Computed values

| Formula | Symmetry | Case | Method | Remark | Result |
|---|---|---|---|---|---|
| TaRuAs | F-43m, No. 216 | +1.5% biaxial strain in the (111) plane | PBEsol on HSE06 bands with spin–orbit coupling | - | electron mobility at 300 K (mean over directions) 557.5 cm²/(V s); electron mobility at 300 K (in the strained plane, on average) 588.0 cm²/(V s); electron mobility at 300 K (normal to the strained plane) 496.5 cm²/(V s); hole mobility at 300 K (mean over directions) 146.7 cm²/(V s); hole mobility at 300 K (in the strained plane, on average) 143.7 cm²/(V s); hole mobility at 300 K (normal to the strained plane) 152.6 cm²/(V s) |
| Cs2K2TiTe4 | C222, No. 21 | - | LDA | doubtful | mean electron effective mass 1.82 electron masses |
| NaLiCdO2 | C2/m | +0.75% biaxial strain in the (001) plane | HSE06 | - | lowest optical phonon at the zone centre (negative if imaginary) 52.47 cm⁻¹ |
| Y2ZrInN | P4/mmm | - | HSE06 | doubtful: it includes the strain energy of another functional's geometry | formation energy -1.0 eV per atom |